Formula, Space group, Case, Theory, Remark, Result
GdTaO4, P2/c, "(010) surface, against: SiC", "HSE06, as a correction to r2SCAN", -, ionisation energy calculated with HSE06 8.53 eV; EA (HSE06) 2.88 eV
B6CrO12, "R-3, #148", (0001) facet, "HSE06, as a correction to r2SCAN+rVV10", -, ionisation energy calculated with HSE06 8.93 eV; electron affinity χ of the lowest-energy surface calculated with HSE06 6.47 eV
Ca3Cd7(OH)10Cl10, P21/m, (001) surface, "HSE06, as a correction to r2SCAN+rVV10", -, ionisation energy calculated with HSE06 7.44 eV; electron affinity χ of the lowest-energy surface calculated with HSE06 2.61 eV
Ga2Al2Ge4TeSe3, R3m, (0001) surface, "HSE06, as a correction to r2SCAN+rVV10", from the mean of two unlike faces, ionisation energy calculated with HSE06 4.71 eV; EA (HSE06) 3.80 eV
Bi2GaO9VZr, "Cm, #8", (010) facet, "HSE06, as a correction to r2SCAN+rVV10", -, ionisation energy calculated with HSE06 10.42 eV; electron affinity χ of the lowest-energy surface calculated with HSE06 7.70 eV
AgF4Na, "Cmc2_1, #36", (010) facet, "HSE06, as a correction to r2SCAN+rVV10", the crystal distorts in a learned potential, ionisation energy calculated with HSE06 10.32 eV; electron affinity χ of the lowest-energy surface calculated with HSE06 6.39 eV
Zn3WO6, P-421m, (102) surface, "HSE06, as a correction to r2SCAN+rVV10", -, ionisation energy calculated with HSE06 8.05 eV; electron affinity χ of the lowest-energy surface calculated with HSE06 4.46 eV
calcite-type InBO3, R-3c, "(10-14) surface, against: InP", "HSE06, as a correction to r2SCAN+rVV10", -, ionisation energy calculated with HSE06 8.45 eV; EA (HSE06) 3.66 eV